Computed values

PBEsol on rescaled r2SCAN geometries run on cubic elemental silicon (space group Fd-3m), cleavage along a (111) plane doped with Ge at Si sites, germanium sheet concentration 3.9/nm², equivalent to 1 in every 2 primitive planar cells, neutral supercell, split at an interlayer distance of 2.36 Å (remark: not checked against measurements; may depend on the slab's thickness; less certain, as the guest may lift the face's reconstruction) finished: segregation energy per Ge atom from the bulk to the relaxed fracture surface (negative for an embrittler) = -0.26 eV, relative change in relaxed work of separation with respect to the pure crystal = -5.7 %, relaxed cleavage energy (sum over both faces) = 2.68 J/m²